| Crystal | Space group | Functional | Remark | Result | expt. |
|---|---|---|---|---|---|
| zinc blende indium arsenide | - | HSE06 | - | high-frequency dielectric constant ε∞ 11.9; refractive index n 3.46; linear birefringence 0.000; sub-bandgap reflectance 0.304; αel 10.5 Å³ per formula unit | electronic permittivity 11.8 (cubic), refractive index 3.42 (at 10000 nm, 300 K) |
| AgAlP₂Se₆ | #5 | r²SCAN and r²SCAN+rVV10 | - | high-frequency dielectric constant ε∞ 7.71; ε_ion 3.62; refractive index n 2.78; linear birefringence 0.805; sub-bandgap reflectance 0.221; αel 38.9 Å³ per formula unit | - |
| La2O2Te | I4/mmm | r2SCAN | - | high-frequency dielectric constant ε∞ 6.18; ε_ion 15.3; refractive index n 2.49; linear birefringence 0.188; sub-bandgap reflectance 0.182; αel 17.0 Å³ per formula unit | - |
| Co(CH4N2S)2(SCN)2 | P-1 | HSE06 | - | high-frequency dielectric constant ε∞ 3.53; refractive index n 1.88; linear birefringence 0.384; sub-bandgap reflectance 0.093; αel 29.5 Å³ per formula unit | - |
| Sr₂Cu₃O₅ | #65 | HSE06 | - | high-frequency dielectric constant ε∞ 4.70; refractive index n 2.17; linear birefringence 0.532; sub-bandgap reflectance 0.136; αel 17.3 Å³ per formula unit | - |
| chalcopyrite BeGeN₂ | - | HSE06 | - | high-frequency dielectric constant ε∞ 4.79; refractive index n 2.19; linear birefringence 0.017; sub-bandgap reflectance 0.139; αel 4.90 Å³ per formula unit | - |
| CH₅FO₄PSc | #19 | HSE06 | - | high-frequency dielectric constant ε∞ 2.52; refractive index n 1.59; linear birefringence 0.011; sub-bandgap reflectance 0.052; αel 10.3 Å³ per formula unit | - |
| Cu₂SnF₈ | #12 | HSE06 | - | high-frequency dielectric constant ε∞ 2.33; refractive index n 1.53; linear birefringence 0.060; sub-bandgap reflectance 0.043; αel 10.0 Å³ per formula unit | - |
| C₄H₈Cl₂CoO₂ | #15 | HSE06 | - | high-frequency dielectric constant ε∞ 2.66; refractive index n 1.63; linear birefringence 0.061; sub-bandgap reflectance 0.057; αel 14.8 Å³ per formula unit | - |
| Sr₃CrTi₂O₉ | #12 | HSE06 | - | high-frequency dielectric constant ε∞ 5.49; refractive index n 2.34; linear birefringence 0.112; sub-bandgap reflectance 0.162; αel 25.1 Å³ per formula unit | - |
| OsAl₂ | #139 | HSE06 | - | high-frequency dielectric constant ε∞ 14.0; refractive index n 3.74; linear birefringence 0.147; sub-bandgap reflectance 0.334; αel 8.03 Å³ per formula unit | - |
| MgGaAlS₄ | #82 | HSE06 | - | high-frequency dielectric constant ε∞ 4.42; refractive index n 2.10; linear birefringence 0.031; sub-bandgap reflectance 0.126; αel 19.7 Å³ per formula unit | - |
| CuCoTeO₆ | #7 | r²SCAN+U and HSE06 | - | high-frequency dielectric constant ε∞ 6.96; ε_ion 5.74; refractive index n 2.64; linear birefringence 0.232; sub-bandgap reflectance 0.203; αel 14.3 Å³ per formula unit | - |
| MnSiO3 | Pbcn | HSE06 | - | high-frequency dielectric constant ε∞ 2.99; refractive index n 1.73; linear birefringence 0.006; sub-bandgap reflectance 0.071; αel 5.55 Å³ per formula unit | MnSiO3 (rhodonite, P-1): refractive index 1.733 (at 589 nm), size of the birefringence 0.01 |
| Zn(OH)F (zinc hydroxyfluoride) | #62 | r2SCAN | - | high-frequency dielectric constant ε∞ 2.74; ε_ion 5.14; refractive index n 1.66; linear birefringence 0.049; sub-bandgap reflectance 0.061; αel 3.27 Å³ per formula unit | - |
| Ba₅(BO₃)₃Cl | #20 | r2SCAN | - | high-frequency dielectric constant ε∞ 3.09; ε_ion 7.76; refractive index n 1.76; linear birefringence 0.027; sub-bandgap reflectance 0.076; αel 30.4 Å³ per formula unit | - |
| LaNbO₄ (lanthanum niobate) | #13 | HSE06 | - | high-frequency dielectric constant ε∞ 4.28; refractive index n 2.07; linear birefringence 0.107; sub-bandgap reflectance 0.121; αel 10.3 Å³ per formula unit | LaNbO4 (C2/c): refractive index 2.087 (at 589 nm, least principal value) |
| SrSe2O5 | P-1 | HSE06 | - | high-frequency dielectric constant ε∞ 3.04; refractive index n 1.74; linear birefringence 0.101; sub-bandgap reflectance 0.074; αel 12.4 Å³ per formula unit | - |
| Zn₃Al₂S₆ | #146 | HSE06 | - | high-frequency dielectric constant ε∞ 4.73; refractive index n 2.18; linear birefringence 0.024; sub-bandgap reflectance 0.137; αel 30.2 Å³ per formula unit | - |
| MgGa₂Te₂Se₂ | #1 | HSE06 | - | high-frequency dielectric constant ε∞ 6.64; refractive index n 2.58; linear birefringence 0.109; sub-bandgap reflectance 0.194; αel 31.1 Å³ per formula unit | - |
| SrAg₆O₄ | #52 | HSE06 | - | high-frequency dielectric constant ε∞ 5.75; refractive index n 2.40; linear birefringence 0.005; sub-bandgap reflectance 0.169; αel 26.5 Å³ per formula unit | - |
| LiPdGaF6 | P-31c | r²SCAN and HSE06 | - | high-frequency dielectric constant ε∞ 2.46; ε_ion 3.59; refractive index n 1.57; linear birefringence 0.009; sub-bandgap reflectance 0.049; αel 8.00 Å³ per formula unit | - |
| Ca₂ZrS₄ | #55 | HSE06 | - | high-frequency dielectric constant ε∞ 5.65; refractive index n 2.38; linear birefringence 0.193; sub-bandgap reflectance 0.166; αel 23.2 Å³ per formula unit | - |
| Co(H₃PO₄)₂(H₂PO₄)₂ | #2 | r²SCAN+U+rVV10 and HSE06 | - | high-frequency dielectric constant ε∞ 2.42; ε_ion 2.46; refractive index n 1.56; linear birefringence 0.066; sub-bandgap reflectance 0.047; αel 22.2 Å³ per formula unit | - |
| In₄SeS₅ | #59 | r²SCAN and r²SCAN+rVV10 | has imaginary modes | high-frequency dielectric constant ε∞ 7.19; refractive index n 2.68; linear birefringence 0.137; sub-bandgap reflectance 0.209; αel 39.1 Å³ per formula unit; highest polar LO phonon frequency 373 cm^-1 | - |
| Y₂Se₃ (yttrium(III) selenide) | #70 | r²SCAN and r²SCAN+rVV10 | - | high-frequency dielectric constant ε∞ 6.32; ε_ion 8.42; refractive index n 2.51; linear birefringence 0.044; sub-bandgap reflectance 0.186; αel 21.8 Å³ per formula unit | - |
| SrTiN2 | P4/nmm | HSE06 | - | high-frequency dielectric constant ε∞ 6.43; refractive index n 2.54; linear birefringence 0.072; sub-bandgap reflectance 0.189; αel 8.92 Å³ per formula unit | - |
| SrLaGa3O7 | Cmm2 | HSE06 | - | high-frequency dielectric constant ε∞ 3.25; refractive index n 1.80; linear birefringence 0.038; sub-bandgap reflectance 0.082; αel 17.7 Å³ per formula unit | SrLaGa3O7 (melilite, P-421m): refractive index 1.82 (single crystal, at 633 nm, Pr-doped) |
| Ca2PdF6 | Cmce | r2SCAN | - | high-frequency dielectric constant ε∞ 2.53; ε_ion 4.14; refractive index n 1.59; linear birefringence 0.049; sub-bandgap reflectance 0.052; αel 9.76 Å³ per formula unit | - |
| TaSbO₅ | #15 | r2SCAN | - | high-frequency dielectric constant ε∞ 4.49; ε_ion 17.2; refractive index n 2.12; linear birefringence 0.177; sub-bandgap reflectance 0.129; αel 10.9 Å³ per formula unit | - |
| HfZrGe₂O₈ | #119 | r2SCAN | - | high-frequency dielectric constant ε∞ 4.08; ε_ion 9.98; refractive index n 2.02; linear birefringence 0.098; sub-bandgap reflectance 0.114; αel 17.0 Å³ per formula unit | - |
| SrCaTi₂Ge₂O₁₀ | #4 | r2SCAN | - | high-frequency dielectric constant ε∞ 4.23; ε_ion 24.2; refractive index n 2.06; linear birefringence 0.170; sub-bandgap reflectance 0.120; αel 24.6 Å³ per formula unit | - |